compound; symmetry; system; theory; remark; result
NpSi2; C2/c; -; DFT-LDA; -; "density of states within about 0.4 eV of the Fermi level 1.923 states/eV per atom; largest spin moment on one atom 3.248 μB"
PtIn5; #12; -; HSE06 hybrid DFT; -; density of states within about 0.4 eV of the Fermi level 0.199 states/eV per atom
Hf3Rh3Ni2B; #189; neutral rhodium-on-hafnium antisite defect, 27-atom cell; r2SCAN meta-GGA; -; density of states within about 0.4 eV of the Fermi level 0.429 states/eV per atom
Sb4AsTe7; #164; -; r2SCAN+D3(BJ); -; density of states within about 0.4 eV of the Fermi level 0.368 states/eV per atom
PdAl2; Pnma; -; HISS; -; density of states within about 0.4 eV of the Fermi level 0.167 states/eV per atom
Ag2TcI6; #148; -; r2SCAN meta-GGA; -; density of states within about 0.4 eV of the Fermi level 0.836 states/eV per atom
L11 PdAg; #166; indium atom occupying a palladium lattice site, 1 in 16; rev-vdW-DF2; doubtful; density of states within about 0.4 eV of the Fermi level 0.475 states/eV per atom
MgGa2; #227; -; HSE06 hybrid DFT; -; density of states within about 0.4 eV of the Fermi level 0.387 states/eV per atom
Ba6O5F; #12; nitrogen atom occupying an oxygen lattice site (site 3 of 3), 1 in 15; r2SCAN+SOC; -; density of states within about 0.4 eV of the Fermi level 0.153 states/eV per atom
MgPtPdAu; #47; neutral palladium-on-platinum antisite defect, 32-atom cell; HISS; -; density of states within about 0.4 eV of the Fermi level 0.324 states/eV per atom
ZrTiMo2C4; #2; tantalum atom occupying a zirconium lattice site, 1 in 4; GGA-PBEsol; -; density of states within about 0.4 eV of the Fermi level 0.320 states/eV per atom
RuNi2Ga3; #123; aluminum atom occupying a nickel lattice site, 1 in 8; HSE06 hybrid DFT; -; density of states within about 0.4 eV of the Fermi level 0.273 states/eV per atom
NbMoSn4; #140; lead atom occupying a tin lattice site, 1 in 16; GGA-PBEsol; -; density of states within about 0.4 eV of the Fermi level 0.596 states/eV per atom
Mo3VSe7Te; P3m1; Sb substituting for Se (site 7 of 7), 14.3% Sb; mBEEF; -; "density of states within about 0.4 eV of the Fermi level 0.355 states/eV per atom; spin polarisation near the Fermi level 5.60 %; net spin moment of the cell 1.534 μB; largest spin moment on one atom 1.419 μB"
AuSe6Br2; #2; tellurium atom occupying a bromine lattice site, 1 in 6; r2SCAN meta-GGA; -; density of states within about 0.4 eV of the Fermi level 0.249 states/eV per atom
L12 Ni3Ge; -; indium atom occupying a germanium lattice site, 1 in 8; r2SCAN+SOC; -; density of states within about 0.4 eV of the Fermi level 0.724 states/eV per atom